Simulation summary

Crystal & Space group & Method & Remark & Result \\
\hline
W(110) (Im-3m)/orthorhombic Y$_3$Ge$_4$(001) interface & - & r2SCAN+rVV10 & - & work of separation 3.36 J/m^2; shortest interatomic distance across the interface 2.48 Å; ΔΦ (W relative to Y$_3$Ge$_4$) 0.518 eV \\
tetragonal LaCuOS(001)/hexagonal MoSe$_2$(0001) interface & - & r2SCAN+rVV10 & - & work of separation 0.709 J/m^2; shortest interatomic distance across the interface 2.36 Å; interfacial dipole energy 0.137 eV \\
cubic FeCo(110)/cubic AgSbF$_6$(110) interface & - & r2SCAN+rVV10 & this method failed a lab check: work of separation & work of separation 1.31 J/m^2 \\
monoclinic CoNi$_3$Si$_4$ & Pm & r²SCAN & - & E$_{form}$ -0.47 eV/atom \\
rhombohedral RbLuSe$_2$(0001)/orthorhombic InPO$_4$(010) interface & - & r2SCAN+rVV10 & - & work of separation 0.810 J/m^2; shortest interatomic distance across the interface 2.73 Å; interfacial dipole energy -5.66 eV \\
β-Al0.5In0.5GaO3/β-In0.5Ga1.5O3 on β-Al0.5In0.5GaO3(−201) & - & a dielectric-dependent hybrid + spin-orbit coupling & this method failed a lab check: barrier for holes & valence band lineup (β-Al$_{0.5}$In$_{0.5}$GaO$_3$ measured from β-In$_{0.5}$Ga$_{1.5}$O$_3$) 0.0920 eV \\
YF$_3$(001)–Zr(0001) interface & - & r2SCAN+rVV10 & - & separation between the metal and substrate slabs 1.83 Å \\
rhombohedral KLuS$_2$(10-14)/tetragonal AgAlTe$_2$(110) heterointerface & - & r2SCAN+rVV10 with HSE06 band edges & - & valence band lineup (KLuS$_2$ measured from AgAlTe$_2$) -1.21 eV; conduction band lineup (KLuS$_2$ measured from AgAlTe$_2$) 0.111 eV \\
hexagonal YGa$_2$(10-11)/cubic MgAl$_2$O$_4$(110) interface & - & r2SCAN+rVV10 & this method failed a lab check: work of separation & work of separation 1.42 J/m^2 \\
rhombohedral La$_4$Ti$_3$O$_{12}$(0001)/tetragonal SnO$_2$(101) interface & - & r2SCAN+rVV10 & - & work of separation 1.25 J/m^2; shortest interatomic distance across the interface 2.05 Å; interfacial dipole energy -1.55 eV \\
cubic SmRh(111) deposited on hexagonal WSe$_2$(0001) & - & r2SCAN+rVV10 with HSE06 band edges & this method failed a lab check: a barrier's change between two metals on one substrate; 4f levels left out & n-type Schottky barrier 0.456 eV; p-type Schottky barrier 0.959 eV \\
Fm-3m Ag(111) on R-3m RbTmO2(0001) & - & r2SCAN+rVV10 with HSE06 band edges & this method failed a lab check: a barrier's change between two metals on one substrate; 4f levels left out & n-type Schottky barrier 4.37 eV; p-type Schottky barrier 0.746 eV \\
V3SiC & Cmcm & r²SCAN & - & E$_{form}$ -0.63 eV/atom \\
(1 2 1)-oriented tetragonal LiCu$_4$ surface & I4/m & r²SCAN & - & surface energy per unit area 1.30 J/m^2 \\
orthorhombic PtSi(011)/rhombohedral GeTe(11-20) interface & - & r2SCAN+rVV10 & - & shortest interatomic distance across the interface 2.46 Å; interfacial dipole energy 0.533 eV \\
orthorhombic Sb$_2$S$_3$(100)/cubic NaCl(100) interface & - & r2SCAN+rVV10 & - & work of separation 0.210 J/m^2; shortest interatomic distance across the interface 2.88 Å; interfacial dipole energy 0.170 eV \\
RuO$_2$/Ge(111) metal-semiconductor junction & - & r²SCAN & - & specific interface energy γ$_i$ -1.79 J/m^2 \\
Fm-3m BaF2(111) on Pnma La2TiO5(001) & - & r2SCAN+rVV10 with HSE06 band edges & - & valence band lineup (BaF$_2$ measured from La$_2$TiO$_5$) -2.63 eV; conduction band lineup (BaF$_2$ measured from La$_2$TiO$_5$) 1.11 eV \\
orthorhombic LaTiN$_2$ & Pmmn & r²SCAN & - & shear modulus of elasticity 86 GPa; E 221 GPa \\
Pnma BaBr2(001) on C2/c Nb2O5(100), fit 2 & - & r2SCAN+rVV10 & - & work of separation 0.560 J/m^2; shortest interatomic distance across the interface 2.77 Å; interfacial dipole energy -0.370 eV \\
cubic Au(111)/tetragonal Zr$_3$GeO$_8$(001) interface, fit 2 & - & r2SCAN+rVV10 & - & shortest interatomic distance across the interface 2.45 Å; interfacial dipole energy 0.485 eV \\
Zn(0001) on Ga2O3(010) (β-gallia structure) & - & r2SCAN+rVV10 & this method failed a lab check: a work of adhesion's change between two substrates & work of separation 1.26 J/m^2; work of adhesion (limited to the metal's work of cohesion) 1.15 J/m^2 \\
Cmcm YSi(111) on Aem2 Bi2TeO5(100), fit 2 & - & r2SCAN+rVV10 & this method failed a lab check: work of separation & work of separation 1.55 J/m^2 \\
cubic Pb$_2$Y$_2$O$_7$ & Fd-3m & HSE06 & - & calculated E$_g$ 2.32 eV \\